At the r2SCAN ΔSCF on r2SCAN+rVV10 geometries level, an F atom (bonded to Al of the surface; F-surface Al 1.66 Å) of reacted MoF6 (split into F4Mo (on Al and O) and 2 × F (on Al)) on clean (0001) face of Al2O3 in the alpha phase (surface coverage 0.73 nm⁻²) (remark: not checked against measurements; other products may be lower) shows a core-level F 1s binding-energy shift (relative to F bonded to Mo in gaseous MoF6) of -4.25 eV, an initial-state part of the F 1s shift (relative to F bonded to Mo in gaseous MoF6) of -4.52 eV and a final-state (screening) part of the F 1s shift (relative to F bonded to Mo in gaseous MoF6) of 0.27 eV.
According to HSE06 ΔSCF on r2SCAN+rVV10 geometries, an F atom (bonded to C; one of 2 alike) of intact adsorbed CHF3 on hydroxylated monoclinic HfO2(-111), with 2.3 terminal OH and 2.3 bridging OH per nm² (coverage 0.76 per nm²) (remark: not checked against measurements) has a core-level F 1s binding-energy shift (relative to F bonded to C in gaseous CHF3) of -0.83 eV.
At the PBEsol ΔSCF on r2SCAN+rVV10 geometries level, an F atom (bonded to Si of the surface) of reacted WF6 (split into F5W (on O) and F (on Si)) on OH-terminated amorphous SiO2 (4.1 OH nm⁻²) (surface coverage 0.69 nm⁻²) (remark: not checked against measurements; one small patch, and a learned potential made the glass; the surface is metastable, as it has a lower form; other products may be lower) shows a core-level F 1s binding-energy shift (relative to F bonded to W in gaseous WF6) of -0.94 eV.